{"formula": "zinc-blende CdSe", "sg": "F-43m", "case": "Ru substituting for Cd, 1 in 16", "xc": "r²SCAN", "unit-cell parameter a [angstrom]": 6.106, "⟨d⟩ from the doped site to its 4 NNs [angstrom]": 2.468, "relative variation of the volume per atom [%]": -1.314}
{"formula": "BaSrCa₂Cu₂N₂", "sg": "Amm2", "xc": "CAM-B3LYP", "V/N [Å3/atom]": 23.0}
{"formula": "intermetallic UPtAl", "sg": "P6̄2m", "case": "neutral vacant Pt site (next to 6 Al and 3 U), supercell size: 27 atoms", "xc": "r²SCAN", "average DOS within approximately ±0.4 eV of the Fermi level [states/eV per atom]": 1.011, "spin polarisation of the electronic states near the Fermi level [%]": 47.09, "net spin magnetization integrated over the cell [μB]": 21.64, "maximum atom-resolved spin moment [μB]": 2.323}
{"formula": "scandium platinum silicide (ScPt₂Si)", "sg": "Cmcm", "xc": "GGA-PBEsol", "θ_D from elastic constants [K]": 342.4}
{"formula": "ScInSi₂O₇", "sg": "C2", "xc": "MACE-MPA-0 (machine-learned potential)", "heat of formation [eV/atom]": -2.86}
{"formula": "Cs₂CdGeTe₄", "sg": "I4̄2m", "xc": "WC", "orientationally averaged effective hole mass (harmonic average) [m_e]": 0.505}
{"formula": "Heusler MnCo2Si", "sg": "Fm-3m", "case": "Ca substituting for Co, 1 in 16", "xc": "HSE", "remark": "doubtful: it includes the strain energy of another functional's geometry", "substitutional energy [eV]": 4.42}
{"formula": "ordered Ti₅Ta₀.₅Nb₀.₅", "sg": "C2/m", "xc": "r²SCAN", "bulk modulus B_0 [GPa]": 124}
{"formula": "Ta4Pt5Zn", "sg": "P4/mmm", "case": "(101) surface, 11.1 Å film", "xc": "r²SCAN", "work function φ [eV]": 4.43}
{"formula": "intermetallic AgCu₃Al₆", "sg": "P3m1", "case": "Al-site In (site 4 of 6), 1 out of 24", "xc": "HSE", "average DOS within approximately ±0.4 eV of the Fermi level [states/eV per atom]": 0.233}
{"formula": "intermetallic Mg₂YAg(1 1 0) surface", "sg": "F4̄3m", "case": "d_slab = 7.4 Å", "xc": "HSE", "remark": "doubtful: it includes the strain energy of another functional's geometry", "surface energy γ [J m⁻²]": 0.93}
{"formula": "calcium scandium osmium oxide (Ca₂ScOsO₆)", "sg": "P2₁/c", "case": "(0 1 0) face, d_slab = 11.2 Å", "xc": "GGA-PBEsol", "remark": "not the ground state", "total magnetic moment per atom [μ_B/atom]": 0.30}
{"formula": "MnTiF6", "sg": "Fm-3m", "case": "Cl substituting for F, 1 in 24", "xc": "BEEF-vdW", "remark": "doubtful: it includes the strain energy of another functional's geometry", "substitutional energy [eV]": 2.51}
{"formula": "Sr2MgPt2Sn3", "sg": "Cm", "case": "(010) surface, 11.1 Å film", "xc": "HSE", "work function φ [eV]": 3.75}
{"formula": "zinc(II) oxide", "sg": "P3m1", "case": "Zn-site Ag (site 6 of 6), dopant: Ag, 5.56%", "xc": "r²SCAN", "unit-cell parameter a [angstrom]": 3.245, "c lattice constant [angstrom]": 15.77, "⟨d⟩ from the doped site to its 4 NNs [angstrom]": 2.216, "relative variation of the volume per atom [%]": 1.549}
{"formula": "NbWSSe₃", "sg": "Pmn2₁", "case": "S-site Cl, 1 out of 4", "xc": "r2SCAN+D3(BJ)", "unit-cell parameter a [angstrom]": 3.344, "b-axis lattice constant [angstrom]": 5.797, "c lattice constant [angstrom]": 12.77, "⟨d⟩ from the doped site to its 3 NNs [angstrom]": 2.517, "relative variation of the volume per atom [%]": -0.265}
{"formula": "intermetallic RuRh₂Pd", "sg": "R3̄m", "xc": "vdW-DF3-opt2", "average DOS within approximately ±0.2 eV of the Fermi level [states/eV per atom]": 1.041, "average v_F [10⁵ m/s]": 4.965}
{"formula": "HfZrAs2S2", "sg": "Imm2", "case": "(100) surface, 3.6 Å film", "xc": "r²SCAN", "⟨d_NN⟩ [angstrom]": 2.410, "extent of the slab's atomic coordinates along the surface normal [angstrom]": 2.816, "minimum nearest-neighbour distance [angstrom]": 2.392}
{"formula": "Pd2AuAg2In2", "sg": "C2/m", "case": "(100) surface, 13.7 Å film", "xc": "HSE", "remark": "doubtful: it includes the strain energy of another functional's geometry", "surface energy γ [J m⁻²]": 0.97}
{"formula": "CsKO", "sg": "C2/m", "xc": "GAM", "effective mass of electrons [m_e]": 0.36}
{"formula": "BaSrCd2", "sg": "R3m", "xc": "GGA-PBEsol", "V/N [Å3/atom]": 40.1}
{"formula": "MnSbTe", "sg": "P3m1", "xc": "rVV10", "lowest zone-center optical phonon frequency (negative if imaginary) [cm-1]": 95.92}
{"formula": "potassium gadolinium sulfide (KGdS₂)", "sg": "R3̄m", "case": "(112̄0) face, d_slab = 8.1 Å", "xc": "GGA-PBEsol", "electron affinity χ [eV]": 2.89}
{"formula": "Hf₂PtS₄Se₂", "sg": "P3m1", "case": "neutral vacant S site (site 4 of 4), pure-element reservoirs, 36-atom supercell", "xc": "optB88-vdW", "remark": "doubtful: it includes the strain energy of another functional's geometry", "defect formation energy [eV]": 4.43}